Crystal; Case; Method; Remark; Result
bare (111)-oriented silver surface; ordered monolayer of the sulfonic acid C4H10O3S (R-SO3H → RSO3* + ½ H2, R = butyl), 3.47 × 10¹⁴ molecules/cm², 1 per cell; BEEF-vdW on rev-vdW-DF2 geometries; not checked against measurements; "SAM formation energy per molecule vs the unfunctionalized surface and gas-phase precursor (negative if exothermic) -0.62 eV; substrate workfunction (WF) before SAM deposition 4.68 eV"
bare tetragonal SrTiO3(001), TiO2-ended; ordered monolayer of the amine C10H6F17N (R-NH2 → RNH2*, R = 1H,1H,2H,2H-perfluorodecyl), 1.65 × 10¹⁴ molecules/cm², 1 per cell; rev-vdW-DF2; not checked against measurements; "SAM formation energy per molecule vs the unfunctionalized surface and gas-phase precursor (negative if exothermic) -2.04 eV; monolayer formation energy per unit area from the uncoated surface and the gas (negative if favourable) -3.4 eV/nm²"